DFT results

HgCrMo₆Si₁₄N₂₈ in P-6 was studied in HSE06 hybrid DFT, where its bandgap calculated with spin–orbit coupling (SOC) equals 1.94 eV. Zn₁₅Hf₁₆RuO₄₈ in P1 was studied in HSE06 hybrid DFT, where its bandgap calculated with spin–orbit coupling (SOC) equals 3.31 eV, its D_calc equals 8.37 g/cm3 and its E_compound − E_competing phases equals 83 meV/atom.